Simulation summary

Within PBEsol, Na2Bi2O2SSe (P4mm, no. 99) (+0.75% uniaxial strain along [001]) is found to have a V/N of 19 Å³/atom.

magnesium thallium oxide (MgTl2O2) (R-3m, no. 166) was studied in HSEsol, where its calculated lowest direct band-gap energy E_dir equals 1.589 eV.

Within PBEsol, Cd4Hg2Se4TeS (Cm) is found to have an aggregate shear-wave velocity VS of 1.500 km/s and a Debye temperature (elastic) of 164.4 K.

Within rSCAN, Zr3TiN2 (Amm2) (remark: doubtful: it includes the strain energy of another functional's geometry) is found to have a formation energy referenced to the Pnnm phases of Zr2N and Ti2N of 35.80 meV per atom.

barium calcium iron oxide (Ba3CaFe2O9) (P-3m1, no. 164) was studied in PBEsol (remark: not the ground state; doubtful: the gap is so narrow that the bands may be inverted), where its electron effective mass equals 0.88 m_0.

ZrAg5 (P4/mmm) was studied in SCAN+rVV10, where its V/N equals 18 Å³/atom.

Rb2Na2SeTe (P4mm, no. 99) was studied in LDA, where its lowest zone-center optical phonon frequency (negative if imaginary) equals 54.25 1/cm.

Within HSE06, barium cobalt silver nitride (Ba2CoAgN) (P4/mmm, no. 123) is found to have an electronic density of states near the Fermi level (within about 0.4 eV) of 0.403 states/eV per atom.

Within revTPSS, MoMnFeAl intermetallic (P4mm, no. 99) is found to have an electronic density of states near the Fermi level (within about 0.2 eV) of 0.436 states/eV per atom and a mean Fermi speed of 2.533 10⁵ m/s.

Within r2SCAN, Zr4Ta4AgAu3 intermetallic (I4mm, no. 107) is found to have a V/N of 19 Å³/atom.

Within vdW-DF3-opt1, TaMo2S2Se4 (P3m1, no. 156) is found to have a calculated energy band gap of 0.0 eV.

MgZn3Se3Te (Pmm2, no. 25) was studied in HSE06, where its calculated energy band gap equals 2.2 eV.